Computed values

compound  symmetry  method  Voigt–Reuss–Hill shear modulus [GPa]  polycrystalline Young's modulus (Hill) [GPa]  elastic stiffness coefficient c11 [GPa]  elastic stiffness coefficient c12 [GPa]  elastic stiffness coefficient c13 [GPa]  elastic stiffness coefficient c33 [GPa]
InAl2P2As  P3m1  PET-MAD-S 1.6+D3(BJ) (machine-learned potential)  38.17  97.32  130.2  47.22  37.03  145.0